Computed values

- adsorbed H2O on a fluorinated α-Al2O3 (0001) surface carrying 15.3 bridging F atoms per nm², adsorbed as the whole molecule, 0.73 per square nanometre: HSE06-D3//r2SCAN+rVV10 (remark: not checked against measurements) adsorption energy, negative when adsorption is favourable -0.13 eV
- Pca2₁ HfO2 with 12.5% Sn on the cation sites, fully relaxed, single Hf28Sn4O64 SQS: LDA mean strain-clamped static permittivity, electronic plus ionic 20.9, static relative permittivity εr along the long axis a at constant strain 18.5, constant-strain static dielectric constant, b-axis component 22.7, static k value along the polar c axis at fixed strain 21.5
- hydroxylated monoclinic HfO2(-111), with 2.3 terminal OH and 2.3 bridging OH per nm², reaction O-H* + HfI4 → O-HfI3* + HI (first ligand exchange), 1.31 nm² cell: HSE06-D3(BJ)//r2SCAN+rVV10 (remark: r2SCAN+rVV10 missed its lab check on barriers; a higher saddle may lie on the way; a lower path may exist) ΔE‡ measured from the infinitely separated reactants -2.23 eV, Ea,rev (from adsorbed products) 0.57 eV
- hydroxylated bixbyite In2O3(111) with 3.4 bridging OH/nm², reaction O-H* + InMe3 → O-InMe2* + CH4 (first ligand exchange), slab model with a 1.78 nm² lateral cell: RPBE//r2SCAN+rVV10 (remark: not checked against measurements) E_ads of the unreacted molecule (negative = bound) -0.02 eV, reaction energy with both reactants and products at infinite separation -0.56 eV, reaction energy from separated reactants to separated products, best site found -1.34 eV, reaction energy to the adsorbed product state, referenced to the separated reactants, before desorption -0.41 eV, product desorption energy -0.16 eV